Computed values

With DFT-HSE06, we obtain for Cs2MgSi (Cmcm) a shear modulus (Hill average) of 5.16 GPa, a Young's modulus (Hill average) of 13.61 GPa, a Poisson's ratio (Hill average) of 0.318, a longitudinal speed of sound in a polycrystal of 2.494 km/s, a transverse speed of sound in a polycrystal of 1.289 km/s and an elastic Debye temperature of 123.1 K.
Calculations on Al5Fe10Ga (C2) with SOGGA11 yield a density of states within about 0.4 eV of the Fermi level of 0.905 states/eV per atom, a spin polarisation near the Fermi level of -28.70 % and a largest spin moment on one atom of 2.088 μB.
With DFT-PBEsol, we obtain for an Ir_Zr^0 center in Ir2TaZr (P4/mmm) (32-atom simulation cell, with respect to the elemental phases) a formation energy of 0.1 eV.
With DFT (LDA), we obtain for the (11-20) surface of Pb2CdSn2S5 (R-3m) (4.1 Å film) a calculated band gap of 1.4 eV.